DFT results

Formula  Space group  Method  Conduction-band effective mass [mₑ]
Ba2InRuO6  P-3m1  DFT (r2SCAN)  4.50
orthorhombic BaLiRbF4  Cmcm  DFT (r2SCAN)  0.59